Calculated properties

the reaction Si2H6* → 2 SiH3* on Ru(10-15) precovered with 2.4 Me-amd per nm² (1.69 nm² cell, Me-amd: N,N'-dimethylacetamidinate) was studied in harmonic transition-state theory on optB88-vdW//rev-vdW-DF2 (remark: the same calculation in rev-vdW-DF2 missed its lab check on clean surfaces' barriers; the barrier may be far too high, as the path may not begin at the reactant's lowest pose; any barrier to entering the layer is left out; only an estimate, as no saddle converged), where its log10 of the reactive uptake coefficient at 300 °C, excluding site blocking by the layer equals 0.0. Within harmonic transition-state theory on RPBE//rev-vdW-DF2, the decomposition of H2O* to OH* + H* on the (321) surface of molybdenum precovered with ethylbenzene at 1.2 molecules per square nanometer (1.67 nm² cell, PhEt: ethylbenzene) (remark: any barrier to entering the layer is left out) is found to have a log10 of the reactive uptake coefficient at 300 °C, excluding site blocking by the layer of -4.4. the surface reaction CH3CH2I_ads → CH2CH2I_ads + H_ads on Ir(111) with 11.6 × 10¹⁴ cm⁻² of preadsorbed F (1.03 nm² of surface per periodic cell) was studied in harmonic transition-state theory on rev-vdW-DF2 (remark: this method missed its lab check on clean surfaces' barriers; any barrier to entering the layer is left out), where its log10 of the reactive uptake coefficient at 300 °C, excluding site blocking by the layer equals 0.0. Within harmonic transition-state theory on r2SCAN+rVV10//rev-vdW-DF2, the reaction Rh(C2H4)2(acac)* → Rh(C2H4)(acac)* + C2H4* on Rh(211) precovered with 7.9 O per nm² (1.78 nm² cell, acac: acetylacetonate) (remark: the same calculation in rev-vdW-DF2 missed its lab check on clean surfaces' barriers; the surface itself rearranges; any barrier to entering the layer is left out; DFT didn't follow the whole path; the slab's lower magnetic state isn't used; may be too fast, as any rise to the separated fragments isn't counted) is found to have a log10 of the reactive uptake coefficient at 300 °C, excluding site blocking by the layer of 0.0.